crystal  system  method  remark  result
otherwise H-covered Ge(001)-2×1  reaction Si2Cl6(g) → Si2Cl5* + Cl* (dissociative adsorption) at the two atoms of one dimer (bare Ge and bare Ge), 2.56 nm² cell  r2SCAN+rVV10  not checked against measurements  energy of adsorption before reaction, with negative values for bound states -0.52 eV; overall reaction energy, from the separated reactants to the product -1.92 eV
α-cristobalite SiO2(101) with an F coverage of 4.9 nm⁻²  ligand transfer F* + B(CH3)3 → CH3* + BF(CH3)2, which hands CH3 to a top Si atom (originally bonded to 3 O and 1 F), 1.63 nm² surface cell  HSE06-D3(BJ)//r2SCAN+rVV10  not checked against measurements  energy of adsorption before the reaction step (negative if bound) -0.32 eV; reaction energy at infinite separation of both reactants and products -0.28 eV; ΔE_rxn (separated reactants → adsorbed products, before desorption) -0.61 eV; desorption energy of the product molecule 0.33 eV
Si(111), with one H on each top Si atom  etch step (*Si)SiBr3 + HBr(g) → *SiH + SiBr4(g) (HBr breaking the last Si-Si back bond; once the site has reacted with 2 HBr), 1.15 nm² cell  r2SCAN+rVV10  not checked against measurements  energy change on adsorption of the intact reactant (negative if bound) -0.21 eV
amorphous Si3N4 functionalized with NH2 (4.3/nm²) and NH (4.3/nm²)  etch step (*N)3SiF + HF(g) → (*N)2SiF2 + *NH (HF breaking the Si-N back bond, with a neighbouring group of the surface as the proton's relay), Si site with initial bond lengths Si-F 1.60 Å and Si-N 1.73, 1.76, 1.78 Å, breaking the 1.78 Å bond, 1.16 nm² cell  r2SCAN+rVV10  not checked against measurements; one patch of a glass that a learned potential made; one site of one small amorphous model; the surface is metastable, as it has a lower form  energy change on adsorption of the intact reactant (negative if bound) -0.86 eV